InGaZnO4 (amorphous, quench rate = 270 K/ps), Zn atom (neighbours O at 1.93, 1.94, 2.03 and 2.19 Å; nearest metal Ga at 2.87 Å; 2.46 Å from the defect) at an O vacancy (charge +1; the missing O was bonded to 1 In and 3 Zn; nearest metals In at 1.8 Å, Zn at 2.2 Å, Zn at 2.4 Å, Zn at 2.5 Å and Ga at 3.5 Å)
functional: HSE06 on r2SCAN geometries
remark: not checked against measurements; a learned potential made the glass; it may ionize in a larger cell; the isotropic part lacks core polarization; this form is never the stable one in HSE06
isotropic part of the ⁶⁷Zn hyperfine interaction: 25.6 MHz
⁶⁷Zn HFC tensor principal value of least magnitude: 22.2 MHz
principal value of A(⁶⁷Zn) with the second-largest magnitude: 23.9 MHz
⁶⁷Zn HFC tensor principal value of greatest magnitude: 30.9 MHz

SiOCN glass (H atomic fraction 11%, model stoichiometry Si40O40N18C10H14), reaction Si-O + H2 → Si-H + H-O of one molecule with one Si-O bond, at one 1.68 Å bond picked for a low transition state, with the attacked Si bonded to 2 O, 1 N and 1 C, and the leaving O to 2 Si at an angle of 153° to the bond, at the transition state
functional: r2SCAN+rVV10
remark: the glass is a bond-switching model
imaginary vibrational frequency with the remaining glass atoms frozen: 998 cm-1
r(Si_attacked–O_leaving): 2.00 angstrom
distance between the attacked Si and the attacking H of the molecule: 1.70 angstrom
attacking hydrogen–transferred hydrogen separation: 1.04 angstrom
leaving O–transferred H separation: 1.20 angstrom

amorphous SiO2 surface with an OH density of 4.1 nm⁻², reaction [C2H3O2]* + Mo(CO)6 → [C2H3O2]Mo(CO)5* + CO at a full inhibitor layer of acetic acid (bound by AcOH + OH* → C2H3O2* + H2O; 3.4 per nm²), less one molecule per cell,, surface cell area 1.45 nm², p = 10 Pa
functional: transition-state theory on optB88-vdW//r2SCAN+rVV10
remark: not checked against measurements; one patch of a glass that a learned potential made; the slab has a lower form; with estimated vibrations
log k (base 10, k in s⁻¹) for the surface reaction from the adsorbed state at 250 °C: -0.3

4H-silicon carbide, Si-site W, 4H host, defect of charge +2 at the Si site having 4 C atoms between 1.88 and 1.89 Å away
functional: r²SCAN
average net Bader charge of 4 carbon atoms at a distance of 2.0 Å from the defect centre: -2.26 e
atoms-in-molecules (AIM) charge of one carbon atom 3.1 Å from the defect's center: -2.72 e
average net Bader charge of 9 silicon atoms at a distance of 3.1 Å from the defect centre: 2.74 e
atoms-in-molecules (AIM) charge of one silicon atom 3.2 Å from the defect's center: 2.72 e

F on O's site in amorphous In-Ga-Zn oxide (In:Ga:Zn = 3:2:1), at an O site originally bonded to Ga at 1.87 Å, Zn at 2.04 Å, Zn at 2.09 Å, In at 2.10 Å
functional: r²SCAN
remark: a learned potential made the glass; not checked against measurements; one site in one model
ΔE for filling V_O with ½F2 (q = 0 → +1, E_F = E_CBM, negative if favorable): -4.78 eV
ΔE for filling V_O with ½F2 (q = +2 → +1, E_F = E_CBM, negative if favorable): -4.37 eV

vacancy-compensated, anion-doped Pca2₁ HfO2 with N on 3.12% of anion sites and 1.56% of O sites empty, polar–spacer layer exchange pathway, uniform ferroelectric switching in a Hf32O61N2 supercell at zero stress
functional: PBEsol
remark: not checked against measurements
E_reversed − E_initial (dopants fixed in place): 33.1 meV per formula unit
spontaneous polarization P_s (half the switched charge along c): 52.3 μC cm⁻²

Hf(MeCp)2Me(OMe) adsorbed on Si0.5Ge0.5(100)-(2×1), with one H on each dimer atom, molecular adsorbate, areal density 0.41 nm⁻²
functional: r2SCAN+rVV10
remark: one random arrangement of the alloy
Bader charge on the adsorbate (net, positive for electron loss): -0.02 e
shift in the local vacuum level above the surface upon adsorption: -0.30 eV

bare, unpassivated (110) RuAl, O atom (bonded to H and C) of intact adsorbed hexafluoroacetylacetone (enol), adsorption density 1.00 nm⁻²
functional: PBEsol ΔSCF on r2SCAN+rVV10 geometries
remark: its lab check passed, but had no case like this
binding energy E_b of the oxygen 1s level with respect to the Fermi energy after calibration to one experimental line: 532.77 eV